Formula; Space group; Functional; Permittivity at 633 nm (ε1); Permittivity at 633 nm (ε2)
SrRhGa11; C2/m; r²SCAN; -19; 32